Ga$_2$O$_3$ (gallium(III) oxide) (space group C2/m), β-gallia-type structure, axes b < c < a, β = 104°, in uniaxial strain normal to (010), lateral lattice held by DFT (r2SCAN) (remark: past the first instability in r2SCAN) -> distance between the Ga-O neighbours that the load stretches most (at 27% tensile strain) 2.866 Å